DFT results

| crystal | space group | lab value | functional | theoretical smallest direct band-gap energy Eg,dir [eV] | theoretical band gap with SOC [eV] |
|---|---|---|---|---|---|
| ordered Ge0.5Si0.5 | P-3m1, No. 164 | Ge0.5Si0.5 (alloy, amorphous): optical gap = 1.43 eV (film, hydrogenated a-Si,Ge:H, about 50 at.% Ge, magnetron sputtered, Tauc plot) | hybrid DFT (HSE06) | 0.76 | 0.66 |
| La2AlN3 | C2/c | - | hybrid DFT (HSE06) | 2.62 | 2.56 |